With RPBE//rev-vdW-DF2, we obtain for the reaction MoO2Br2* → MoOBr2* + O* on Si-terminated tetragonal MoSi2(112) precovered with 6.5 CH3 per nm² (1.24 nm² cell) (remark: the surface itself rearranges; the layer rearranges into a higher form than its reference, and a lower one may exist; it may split as it lands; the layer has a lower arrangement that the search missed; the saddle has no imaginary mode on a rigid slab; may include a further rebuilding of the surface; the reactant is unbound in this method, so this means little) an energy barrier for the surface reaction from the adsorbed initial state of 0.40 eV.
Calculations on Ti diffusion along the Si-terminated 3C-SiC(111)/Ir(111) coincidence interface (matched at 4:3 surface cells, rotated by 30°, SiC strained by 1.9% and 1.9%) with RPBE (remark: the same calculation in r2SCAN missed its lab check; an idealized interface) yield a segregation energy, E$_{seg}$, with respect to the most stable bulk site in Ir (negative for attraction) of -0.18 eV.